Calculated properties

DFT (PBEsol) predicts that N diffusion along the Σ7 (321)[-111] symmetric tilt grain boundary in fcc Rh (remark: the same calculation in r2SCAN missed its lab check) has an energy of substitutional N above the most favourable N configuration there of 0.70 eV and an interstitial N energy relative to the most stable N site there of 0.00 eV.
r2SCAN meta-GGA predicts that N diffusion along the Σ5(310)[001] symmetric tilt GB in bcc Mo (remark: this method missed its lab check) has an energy of substitutional N above the most favourable N configuration there of 2.05 eV and an interstitial N energy relative to the most stable N site there of 0.00 eV.
DFT (PBEsol) gives N grain-boundary diffusion in the (10-11)[1-210] symmetric tilt GB of HCP Ru (remark: the same calculation in r2SCAN missed its lab check) an energy of substitutional N above the most favourable N configuration there of 1.17 eV and an interstitial N energy relative to the most stable N site there of 0.00 eV.